DFT results

rhombohedral NiTe (#160)
functional: r2SCAN meta-GGA
bulk modulus: 92 GPa
experiment: NiTe (P63/mmc): bulk modulus = 103 GPa

Ti7CuAl4 (Pm)
functional: r2SCAN meta-GGA
bulk modulus: 116 GPa